DFT results

1. Mg-Au-Bi compound Mg10AuBi4 (I4/m): r2SCAN+rVV10 colour CIELAB (L*) 76, colour CIELAB (a*) -4, colour CIELAB (b*) 7, colour CIELAB (C*) 8